Task: estimate the the study of a defect (r²SCAN, against HSE06's band edges) result for a Cu atom occupying a Sn lattice site in ordered Sn0.2Ge0.8Te0.8Se0.2 (space group R3m).
Answer: defect's formation energy in mid-gap, under the growth that favours it 0.02 eV

Q: What does HSE06+TS (on r²SCAN+rVV10's structures) give for CrTiTe4 (space group C2/m) (scheme: MBD-FI, parts: layers)?
A: The exfoliation energy in HSE06+TS is 25.41 meV/Å².

Q: What does DD-RSH-CAM with spin-orbit coupling give for chalcopyrite AlCuS2?
A: The computed band gap is 3.94 eV.
As measured, it has a band gap of 3.49 eV (chalcopyrite).

Q: What does r²SCAN give for the stannite SnHgCu2Se4(102) surface (space group I-42m)?
A: The adsorption energy of NH3 by r2SCAN is -1.16 eV.

Task: estimate the HSE06 result for PtVO4 (space group I41md).
Answer: formation energy -1.56 eV/atom

Q: What does HSE06 give for GaGeTe (space group R-3m)?
A: The formation energy is -0.31 eV/atom.

Task: estimate the r²SCAN result for Ir3Mn (space group P63/mmc).
Answer: bulk modulus 281 GPa

Q: What does r²SCAN give for the tetragonal HfSrO3(110) surface?
A: The surface energy is 1.29 J/m2.

Task: estimate the r²SCAN result for ZrBiO4 (space group P-1).
Answer: shear modulus 43 GPa and Young's modulus 114 GPa

Task: estimate the r²SCAN result for AlMg2Tm3 (space group Cmmm).
Answer: shear modulus 36 GPa and Young's modulus 88 GPa

Task: estimate the r²SCAN result for the Mn2GdGe2(001) surface (space group I4/mmm).
Answer: adsorption energy of whole NH3 in r2SCAN -0.83 eV

Task: estimate the r²SCAN result for the β-AuTi3(211) surface (space group Pm-3n).
Answer: surface energy 2.15 J/m2

Task: estimate the r²SCAN result for ScBaF5 (space group C2/c).
Answer: density 4.83 g/cm³, energy above competing phases 32 meV/atom and cohesive energy 5.74 eV/atom

Q: What does HSE06 give for AgAlSnS4 (space group I-4)?
A: The computed band gap is 2.76 eV.

Q: What does r²SCAN+rVV10 give for WOF4 (space group I4)?
A: The shear modulus is 18 GPa and the Young's modulus is 43 GPa.

Task: estimate the r²SCAN result for GaY2Se (space group Cmcm).
Answer: formation energy -1.44 eV/atom

Task: estimate the r²SCAN result for IrMn3Hf2 (space group P63/mmc) (remark: the magnetic order is undecided).
Answer: largest atomic moment 3.12 μB, magnetisation 0.00 T, size of the spin polarisation at Fermi level 0.00 % and lead of parallel spins over the best other order -46 meV per magnetic atom

Task: estimate the r²SCAN+rVV10 result for Zr2YN3 (space group P-3m1).
Answer: net magnetic moment 0.00 μB/atom

Task: estimate the r²SCAN result for anti-post-perovskite V3PN.
Answer: shear modulus 121 GPa and Young's modulus 312 GPa

Task: estimate the HSE06 result for ZrMgDy2O6 (space group P21/c) (remark: 4f levels left out).
Answer: computed band gap 6.15 eV

Task: estimate the RPBE result for the Sn4AgSe8(10-17) surface (space group R-3m).
Answer: surface energy 0.13 J/m2

Q: What does PBEsol give for MgIn7Nb8F48 (space group R-3)?
A: The formation energy is -2.84 eV/atom.

Q: What does RPBE give for the ReTa2B2(201) surface (space group P4/mbm)?
A: The adsorption energy of H by RPBE is -0.86 eV.

Task: estimate the r²SCAN result for FeSm2BaS5 (space group I4/mcm).
Answer: volume 22.8 Å³/atom